With rev-vdW-DF2, we obtain for Sc2YAl2N5 (C2/m, No. 12) a formation energy of -1.7 eV per atom.
With PBE, we obtain for Dy4NiAs (P4/mcc, No. 124) a formation energy of -0.5 eV per atom.
Calculations on ordered Sn0.5Si0.5O2 (Pnc2, No. 30) with r2SCAN yield a formation energy of -2.3 eV per atom.
With PBE, we obtain for KBiSn2O6 (C2/m, No. 12) a formation energy of -1.4 eV per atom.
Calculations on Ti2WMoTe8 (P-6m2) with rev-vdW-DF2 yield a formation energy of -0.4 eV per atom.
Calculations on Ge4SSe7 (Pm) with PBEsol+D3(BJ) (remark: doubtful: it includes the strain energy of another functional's geometry) yield a formation energy of -0.2 eV per atom.
Calculations on a two-dimensional crystal of PbSn3O4 with SevenNet-0 (machine-learned potential) yield a formation energy of -1.3 eV per atom.
Calculations on AuNiIn (P63/mmc, No. 194) with PBE (remark: doubtful: it includes the strain energy of another functional's geometry) yield a formation energy of -0.1 eV per atom.
With PET-MAD-S 1.6 (machine-learned potential), we obtain for PtBi2 (P-3m1, No. 164) a formation energy of -0.2 eV per atom.
Calculations on K2WBr3I3 (R3m, No. 160) with RPBE (remark: doubtful: it includes the strain energy of another functional's geometry) yield a formation energy of -0.8 eV per atom.
With rev-vdW-DF2, we obtain for Rb2Sn2Cl3I3 (Pmmm, No. 47) a formation energy of -1.3 eV per atom.
With optB88-vdW, we obtain for Pb3Ti2SnO9 (P4/mmm, No. 123) a formation energy of -2.3 eV per atom.